According to r²SCAN on HSE06 geometries, the point defect Si_i in 3C-CSi in #216 (3C polytype, charge +2, spin 1, about C3v symmetry) (remark: the ground state is unsure; the cell is far too small for this state) has a net spin on all the C atoms of 0.47 electrons and a net spin on all the Si atoms of 1.53 electrons.